DFT results

Task: estimate the r2SCAN+rVV10 result for potassium selenocyanate (#14).
Answer: hole effective mass along the b axis 1.4 m_e, hole effective mass at 26 degrees from the crystallographic a direction 6.8 m_e and effective mass of holes at an angle of 16° to [101] 20 m_e